Calculated properties

DFT (r2SCAN) gives an isolated P impurity in tau-Co23B6 (remark: it replaces Co; with a chemical potential of 0.0 eV for the replaced atom) a heat of solution from its element of -0.80 eV.

r²SCAN+rVV10 gives CrV2S6 [P2/c] a layer strain when freed of 0.0 %, a layer spacing in the crystal of 5.94 Å and a shortest contact between layers of 3.55 Å.

r²SCAN+U gives the HfV2O6(001) surface [C2/m] (top layer O, then V, from the bulk band edges) an electron affinity of 4.03 eV.

r²SCAN+rVV10 gives the In3AlSb4(110) surface [P-43m] (top layer In2Sb2, then InAlSb2, from the bulk band edges) an electron affinity of 4.20 eV.